Computed values

Sc6Al2O [Fm-3m], (111) surface, 20.2 Å film | r2SCAN+rVV10 | surface formation energy 1.6 J/m²